DFT results

RPA@r²SCAN predicts that In3Sb2 [No. 164] has a formation energy of 0.0 eV atom⁻¹.
PBEsol predicts that CdO (cadmium oxide) [No. 225] (+2.4% (001) biaxial strain, out-of-plane dimension fixed) has a DOS near E_F (about ±0.2 eV) of 0.233 states/eV per atom, an average band velocity magnitude at E_F of 2.232 10⁵ m/s, an elastic strain energy of 13.32 meV/atom and an average in-plane stress (σ_xx + σ_yy)/2 (tensile > 0) of 6.590 GPa.
PBEsol gives AgSbSe [Pnma] a lowest zone-centre optic mode frequency (negative when imaginary) of 16.60 cm⁻¹.
LDA predicts that In2GaAlSe4 [C2] has a V/N of 26 A^3/atom.
BEEF-vdW gives PbSnSe2 [P4/mmm] (+1.6% biaxial strain in the (001) plane) a calculated energy gap of 0.0 eV.
PBEsol gives Sc4AsSb2Bi [No. 10] (-2.4% (001) biaxial strain) a V/N of 23 A^3/atom.
PET-OMat-S (machine-learned potential) predicts that Sc2Co3Ir3B4 [Cmmm] has a Debye temperature Θ_D from the average sound velocity of 473.0 K.
rMS-RPBEl gives RhGaS [No. 31] (-1% axial strain in the [010] direction) an elastic strain energy of 1.147 meV/atom and an axial stress under uniaxial loading (tensile positive) of -2.097 GPa.
MGGAC predicts that ordered AlP0.2As0.8 [No. 44] has a calculated energy gap of 2.3 eV.
PET-OMat-S (machine-learned potential) gives MgScCuTe3 [P21/m] a V/N of 26 A^3/atom.
PBEsol predicts that CaMgZn [I4mm] (on the lattice of CaMgCu) has a phonon-limited basal-plane resistivity at 300 K of 14.45 μΩ·cm, a c-axis resistivity due to electron-phonon scattering at 300 K of 13.26 μΩ·cm, a λ of 0.365 and an electronic mean free path at T = 300 K of 9.351 nm.
PET-OMat-S (machine-learned potential) predicts that Co2VSi2 [I4/mmm] (remark: without LO-TO splitting) has a highest Γ-point phonon frequency of 556 cm⁻¹.